Calculated properties

Q: What does DD-PBE0 on HSE06 geometries give for a C self-interstitial neighboring substitutional vanadium on the Si site in 4H-silicon carbide (4H polytype, charge 0, spin 1/2, on the quasi-cubic site of Si, about Cs symmetry, nucleus: Si with 4 C at 1.86 to 1.90 Å, 2.96 Å from the atom with the most spin, mean of 2 alike) (remark: the isotropic part lacks core polarization)?
A: The isotropic ²⁹Si hyperfine coupling a is -30.5 MHz and the axial ²⁹Si hyperfine coupling b (A∥ = a + 2b) is -2.10 MHz.